Calculated properties

| Formula | System | Method | Remark | Result |
|---|---|---|---|---|
| monoclinic gallia | Co atom occupying a Ga lattice site, octahedral Ga site, neutral, 1e20 defects/cm³ | r2SCAN + T-matrix and Boltzmann transport | this method missed its lab check | ⟨τph-def⁻¹⟩ at 1.5 THz 0.31 ns⁻¹; ⟨τph-def⁻¹⟩ at 2 THz 1.1 ns⁻¹; ⟨τph-def⁻¹⟩ at 3 THz 4.4 ns⁻¹; ⟨τph-def⁻¹⟩ at 4 THz 21 ns⁻¹; ⟨τph-def⁻¹⟩ at 6 THz 49 ns⁻¹ |
| the reaction Al(CH3CH(CH2)CH3)2(Cp)* → Al(CH3CH(CH2)CH3)2* + (Cp)* on Al/Sc-terminated Al3Sc(111) | - | rev-vdW-DF2 | - | r(Al···C) of the scissile bond in the transition structure 2.60 Å; TS imaginary mode frequency with a frozen slab (absolute value) 41 cm^-1; Q_ads^TS (Bader, net) -0.78 e; zero-point vibrational energy correction to the forward reaction barrier -0.01 eV |
| cleavage of surface-bound HCl into adsorbed Cl and H atoms on the Ru/Si-terminated (110) facet of RuSi (isostructural with CsCl) | - | RPBE//rev-vdW-DF2 | not checked against measurements | energy change of the surface reaction, each species adsorbed on its own -0.59 eV |
| Ti-doped m-ZrO2 (P21/c), 6.25 cat% Ti | clamped to the polar phase's (001) plane at -3% biaxial strain, in its own lowest orientation, one quasi-random Zr30Ti2O64 cell | r2SCAN+rVV10 | - | monoclinic angle 97.4 degrees; average volume per cation 33.34 Å³; mean in-plane stress (tensile positive) -13.6 GPa |
| sinoite (disilicon dinitride oxide) | O monovacancy, charge -2 | r2SCAN | the vacancy's electrons may be shared out unevenly | q_Bader(Si) for one atom 1.2 Å from the defect center 1.71 e; q_Bader(Si) for one atom 1.3 Å from the defect center 1.96 e; avg. Bader charge (2 N sites, 2.5 Å from defect center) -2.30 e; q_Bader(N) for one atom 2.6 Å from the defect center -2.31 e; q_Bader(N) for one atom 2.7 Å from the defect center -2.25 e; avg. Bader charge (2 N sites, 2.8 Å from defect center) -2.32 e |
| Rh(CO) adsorbed on Rh(111) with an O precoverage of 7.9 nm⁻² | 1.01 nm² cell | rev-vdW-DF2 | this method missed its lab check on clean surfaces; the layer rearranges into a higher form than its reference, and a lower one may exist; the search may have missed a lower arrangement of the layer | E_f (vs. Rh(s), CH4(g), H2O(g), H2(g)) 3.12 eV; ΔΔE_ads vs. clean surface (positive = weaker binding) 1.06 eV |
| monoclinic hafnium dioxide | F-N pair (F_O–N_O), charge +1, spin 1/2, on the O site with 3 Hf at a mean 2.08 Å and the O site with 3 Hf at a mean 2.08 Å, about C1 symmetry, nucleus: O with 3 Hf at 2.06 to 2.16 Å, 2.75 Å from the atom with the most spin | r2SCAN on HSE06 geometries | this charge is never the stable one | ¹⁷O CQ 0.77 MHz; N↑ − N↓ in the atom's Voronoi cell 0.025 electrons |
| zinc-blende ZnS(110), with one H2S for each top Zn, a third of them split into SH and H | reaction S-H* + Hf(NMe2)4 → S-Hf(NMe2)3* + HNMe2 (first ligand exchange), 1.22 nm² cell | HSE06-D3(BJ)//r2SCAN+rVV10 | r2SCAN+rVV10 missed its lab check on barriers; no saddle was found; the barrier from the intact adsorbed state is unknown; the reference surface relaxed to a lower form | overall energy barrier including desorption (largest rise from any state to a later one) 0.55 eV |
| OH-terminated α-cristobalite SiO2(101) bearing 4.9 single Si–OH groups per square nanometer | N atom (in a molecule with no bond to the surface; bonded to 2 C and Hf; accepting an H bond from O; one of 3 alike) of intact adsorbed HfCp(NMe2)3, coverage 0.61 per nm² | r2SCAN+rVV10 | - | interatomic distance between bonded N and C atoms 1.47 Å; interatomic distance between bonded N and Hf atoms 2.13 Å; H···A contact length of the accepted hydrogen bond (D = O) 1.57 Å; height along the surface normal, measured from the adsorbate-free slab's topmost heavy atom 2.3 Å |
| aqueous-phase reaction of HF with Si(SiH3)F2-SiH3 (Si cluster model) that breaks the Si-Si bond | 1 further explicit water, etchant at 1 mol/L, direct path with no adduct | r2SCAN-D4/SMD//B3LYP-D4 | this method missed its lab check; the change with temperature is unreliable | common logarithm of the transition-state theory (TST) rate per bond per second in 1 molar etchant at 80 °C -4.0 |
| MgO in the rock-salt structure with Be occupying 2 of the 16 Mg sites in the cell | one quasi-random cell, (111) film at +1% biaxial strain, space group P1, pseudocubic axes a ≤ b ≤ c, single domain at 0 K and fixed strain | LDA | the same calculation in r2SCAN+rVV10 missed its lab check; r2SCAN+rVV10 misses the rise in permittivity seen in real (Be,Mg)O films | min. principal dielectric constant (static) 9.44; intermediate principal static dielectric constant 10.1; maximum static dielectric eigenvalue ε_max 10.6 |
| AlN(0001) fully covered by NH2 and NH3 in a 3:1 ratio, one per top Al site | reaction N-H* + MoF6 → N-MoF5* + HF, 1.00 nm² cell | HSE06-D3(BJ)//r2SCAN+rVV10 | r2SCAN+rVV10 missed its lab check on barriers; a lower path may exist; a proton moves first, over the path's highest saddle; other bonds change too; the polar slab has an unscreened field | transition-state energy (relative to the separated reactants, after a proton's move) -1.22 eV |
| electron-attachment-induced dissociation of gaseous BeCl into Cl⁻ and a neutral beryllium atom | - | CCSD(T)//ωB97X-D3(BJ) | not checked against measurements | thermochemical threshold at 0 K 0.31 eV |
| gaseous ScH2 | name: scandium dihydride | ωB97X-D3(BJ) | - | central atom–ligand distance d(Sc–H) 1.837 Å; H-Sc-H bond angle 125 degrees |
| an antiparallel bilayer of GaS on H-MoTe2 in AbA BaaB stacking | sites lettered from the bottom, anions in capitals, strained to a common lattice | rev-vdW-DF2 | not checked against measurements | VBM relative to the vacuum level above -5.146 eV; conduction-band minimum (CBM) measured from the upper-surface vacuum level -4.078 eV |
| first transition state in the aqueous cleavage of the Si-N bond of SiCl(OH)2-NHSiH3 (a cluster model of nitride with leftover Cl) by acid hydrolysis with H3O⁺ | 3 further explicit waters, etchant at 1 mol/L, associative path; at this point: Si-O forms | ωB97M-V/SMD//B3LYP-D4 | - | Wiberg bond order (WBO) of the silicon–nitrogen bond to the leaving group 0.55; IAO charge on the central Si atom 1.70 e; q_IAO(leaving N) -0.95 e; forming-bond Si–O Wiberg index 0.21 |